First-principles data

ZnO (zinc oxide), nearest-neighbor Si_{Zn}–V_{Zn} pair, charge +1, spin 1/2, about C1 symmetry, nucleus: Zn with 4 O at 1.94 to 2.00 Å, 2.0 Å from the atom with the most spin, the higher in isotropic coupling's size of 2 such
functional: DD-PBE0 on HSE06 geometries
CQ(⁶⁷Zn): 16.7 MHz
Voronoi spin population of the atom: 0.006 electrons